reaction Rh(acac)3* + H* → Rh(acac)2* + Hacac* on Al/Rh-terminated RhAl(110), Hacac: acetylacetone (enol), acac: acetylacetonate
functional: optB88-vdW//rev-vdW-DF2
remark: the same calculation in rev-vdW-DF2 missed its lab check; a lower path, on which other bonds change too, may exist; only an estimate, as no saddle converged
activation barrier from reactants adsorbed at infinite separation: 0.70 eV

reaction SiF* + H* → HF* + Si* on Rh(111)
functional: optB88-vdW//rev-vdW-DF2
remark: the same calculation in rev-vdW-DF2 missed its lab check
activation barrier from reactants adsorbed at infinite separation: 2.32 eV

the reaction CHC* + O* → C2* + OH* on Ir(211)
functional: optB88-vdW//rev-vdW-DF2
remark: the same calculation in rev-vdW-DF2 missed its lab check
activation barrier from reactants adsorbed at infinite separation: 2.35 eV

ALD surface step CH3OH* + F* → CH3O* + HF* on Mo(110) with 10.7 nm⁻² of preadsorbed F, in-plane cell area 1.12 nm²
functional: optB88-vdW//rev-vdW-DF2
remark: the same calculation in rev-vdW-DF2 missed its lab check on clean surfaces' barriers; the layer rearranges into a lower form than its reference; the layer rearranges into a higher form than its reference, and a lower one may exist; the layer has a lower arrangement that the search missed
activation barrier from reactants adsorbed at infinite separation: 0.33 eV

SiCH3* + H* → CH4* + Si* on the Si-terminated IrSi(011) surface (b < a < c)
functional: rev-vdW-DF2
remark: this method missed its lab check
activation barrier from reactants adsorbed at infinite separation: 1.82 eV

reaction Ru(Cp)* + H* → Ru* + CpH* on Ru(0001)
functional: optB88-vdW//rev-vdW-DF2
remark: the same calculation in rev-vdW-DF2 missed its lab check; the saddle is only one stage's, and another may be higher; DFT didn't follow the whole path
activation barrier from reactants adsorbed at infinite separation: 1.67 eV

the reaction TiI4* + AlI3* → AlI4* + TiI3* on Al-terminated Al3Ti(110)
functional: optB88-vdW//rev-vdW-DF2
remark: the same calculation in rev-vdW-DF2 missed its lab check; the program warned about an electronic state; close to its periodic image, so may depend on the cell's size; only an estimate, as no saddle converged; further bonds break past the saddle
activation barrier from reactants adsorbed at infinite separation: 1.41 eV

TaBr_ads + H_ads -> Ta_ads + HBr_ads on Al3Ta(110) (Al-terminated)
functional: rev-vdW-DF2
remark: this method missed its lab check; a lower minimum lies just before the saddle; the top lies below the separated reactants or products
activation barrier from reactants adsorbed at infinite separation: 2.02 eV

reaction AlH2* + CuCl* → AlH2Cl* + Cu* on Cu(111)
functional: rev-vdW-DF2
remark: this method missed its lab check; the saddle is only one stage's, and another may be higher; a lower minimum lies just before the saddle; DFT didn't follow the whole path; the top lies below the separated reactants or products
activation barrier from reactants adsorbed at infinite separation: -0.11 eV

the reaction Zn(C2H5)2F* + WF5* → W(C2H5)F5* + Zn(C2H5)F* on W(110)
functional: RPBE//rev-vdW-DF2
remark: an adsorbate has partly split; a reactant or product has no intact minimum; further bonds break past the saddle
activation barrier from reactants adsorbed at infinite separation: 1.29 eV

elementary step Al(CH3)2Cl2* + NiCl* → Al(CH3)Cl2* + Ni(CH3)Cl* on Al/Ni-terminated NiAl(110)
functional: r²SCAN+rVV10//rev-vdW-DF2
remark: the same calculation in rev-vdW-DF2 missed its lab check; only an estimate, as no saddle converged
activation barrier from reactants adsorbed at infinite separation: 0.63 eV

elementary reaction Ta(NH2)Br3* + H* → Ta(NH2)Br2* + HBr* on ε-TaN(10-11) with N termination
functional: RPBE//rev-vdW-DF2
remark: the surface itself rearranges; only an estimate, as no saddle converged
activation barrier from reactants adsorbed at infinite separation: 5.26 eV

CH2CHCH2O* + O* → CHCHCH2O* + OH* step on the (0001) surface of Co
functional: RPBE//rev-vdW-DF2
activation barrier from reactants adsorbed at infinite separation: 1.23 eV

reaction H2O* + O* → 2 OH* on Sc/Si-terminated ScSi(010) (axes c < a < b)
functional: RPBE//rev-vdW-DF2
remark: the program warned about an electronic state; a lower minimum lies just before the saddle; the top lies below the separated reactants or products
activation barrier from reactants adsorbed at infinite separation: -0.15 eV

surface step TiF2* + H* → TiF* + HF* on the N/Ti-terminated (100) face of TiN
functional: rev-vdW-DF2
remark: this method missed its lab check; freeing the products takes more than this barrier; a reactant or product has no intact minimum
activation barrier from reactants adsorbed at infinite separation: 2.44 eV

reaction SiH4* + Cl* → SiH3* + HCl* on Si-terminated C54-TiSi2(111) precovered with 7.3 Cl per nm², in-plane cell area 1.36 nm²
functional: r²SCAN+rVV10//rev-vdW-DF2
remark: the same calculation in rev-vdW-DF2 missed its lab check on clean surfaces' barriers; the surface itself rearranges; the layer rearranges into a lower form than its reference; an adsorbed state may be short-lived; the layer has a lower arrangement that the search missed; the layer rearranges into a higher form than its reference, and a lower one may exist; may include a further rebuilding of the surface; a lower path may have been missed
activation barrier from reactants adsorbed at infinite separation: 1.66 eV
reverse Ea relative to isolated adsorbed products: 1.11 eV